Langmuir–Hinshelwood reaction of Ir(acac)* with O* to Ir(CH<sub>3</sub>C(O)CHC(CH<sub>2</sub>)O)* + OH* on the Ir(100) facet (acac: acetylacetonate) was studied in r²SCAN+rVV10//rev-vdW-DF2 (remark: the same calculation in rev-vdW-DF2 missed its lab check), where its activation barrier from the separately adsorbed reactants equals 0.94 eV.
Within r²SCAN+rVV10//rev-vdW-DF2, the reaction of adsorbed cyclo[CH(O)CH<sub>2</sub>CH<sub>2</sub>CHCHCH<sub>2</sub>CH<sub>2</sub>CH] with adsorbed O to adsorbed cyclo[CCH(O)CH<sub>2</sub>CH<sub>2</sub>CHCHCH<sub>2</sub>CH<sub>2</sub>] and OH on Rh(100) (remark: the same calculation in rev-vdW-DF2 missed its lab check) is found to have an activation barrier from the separately adsorbed reactants of 0.98 eV.
Within optB88-vdW//rev-vdW-DF2, adsorbed MoBr<sub>4</sub> reacting with adsorbed Si to give adsorbed MoBr<sub>3</sub> plus adsorbed SiBr on the Si-terminated (112) surface of tetragonal MoSi<sub>2</sub> precovered with 16.9 Si per nm² (1.24 nm² cell) (remark: the same calculation in rev-vdW-DF2 missed its lab check on clean surfaces' barriers; the surface itself rearranges; the layer rearranges into a lower form than its reference; an adsorbed state may be short-lived; the layer has a lower arrangement that the search missed) is found to have an activation barrier from the separately adsorbed reactants of 0.35 eV.